With rev-vdW-DF2, we obtain for SiI$_4$ adsorbed on the clean Cu(111) surface (coverage 1.14 per nm², reacted: split into SiI (on Cu) and 3 × I (on Cu), 3 I-Si bonds opened) a minimum Si-Cu distance between adsorbate Si and surface Cu of 2.26 Å.